Computed values

Sb on the N site (Sb_N) in beta-Si3N4 (charge +1, spin 1/2, on the N site with 3 Si at a mean 1.74 Å, about Cs symmetry, nucleus: N with 3 Si at 1.72 to 1.76 Å, 2.87 Å from the atom with the most spin, mean of 2 alike) was studied in DFT-HSE06 (remark: this charge is never the stable one), where its smallest-magnitude principal value of the ¹⁴N hyperfine tensor equals 9.44 MHz, its ¹⁴N HFC principal value Aii (second largest in magnitude) equals 9.57 MHz, its principal ¹⁴N hyperfine coupling constant of largest magnitude equals 17.6 MHz and its part of the ¹⁴N hyperfine constant a_iso due to core-electron spin polarization equals -2.45 MHz.